Computed values

* magnesium on the gallium site near the interface of a-HfO₂ on a-InGa₃Zn₂O₈, in the amorphous InGa₃Zn₂O₈, 2.9 Å away from interface 1: HISS (remark: one site in one model; the same calculation in HSE06 missed its lab check) +1/0 CTL referenced to the VBM of amorphous InGa₃Zn₂O₈ 2.10 eV, 0/-1 CTL referenced to the VBM of amorphous InGa₃Zn₂O₈ 1.99 eV